| Formula | Case | Theory | Remark | ¹¹⁵In NMR quadrupolar coupling parameter C_Q [MHz] |
|---|---|---|---|---|
| amorphous InGaZnO4 | In atom (bonded to 6 O; 3.36 Å from the defect) at an O vacancy holding two H (charge 0; as two H on metals; the missing O was bonded to 3 In and 1 Ga; nearest metals Ga at 1.7 Å, In at 2.1 Å, In at 2.3 Å, In at 2.6 Å and Zn at 3.4 Å) | HSE06 on r2SCAN geometries | such values missed their lab check, which had only other elements; a learned potential made the glass | 257 |